Computed values

Calculations on an O atom (bonded to 1 In, 1 Ga and 1 Zn at 1.80 to 2.05 Å) in a-InGaZnO$_{4}$ at a low density of 5.24 g/cm³ (quenched structure 4, no defects) with r2SCAN with semicore states (remark: such values missed their lab check; a learned potential made the glass) yield a quadrupole coupling C_Q of ¹⁷O of -5.37 MHz.